First-principles data

At the SevenNet-l3i5 (machine-learned potential) level, LaNi2In (P63/mmc) (remark: without LO-TO splitting) shows a highest phonon wavenumber at q = 0 (without LO–TO splitting) of 195 1/cm. At the MACE-MPA-0 (machine-learned potential) level, Ti3VFe4 (P4/mmm) (remark: without LO-TO splitting) shows a highest phonon wavenumber at q = 0 (without LO–TO splitting) of 344 1/cm.